First-principles data

When CaAl2Si2-type BaCd2As2 (P-3m1) is calculated with DFT-PBEsol, the G$_{Hill}$ is 28.34 GPa, the VRH Young's modulus is 71.86 GPa, the C$_{11}$ is 99.14 GPa, the C$_{12}$ is 31.06 GPa and the C$_{13}$ is 29.88 GPa.
We ran PET-MAD-S 1.6 (machine-learned potential) on Pb$_2$ZnSe$_2$Te (I4/mmm) and found that its G$_{Hill}$ is 16.28 GPa, its VRH Young's modulus is 43.59 GPa, its C$_{11}$ is 73.89 GPa, its C$_{12}$ is 38.42 GPa, its C$_{13}$ is 21.93 GPa and its C$_{33}$ is 93.25 GPa.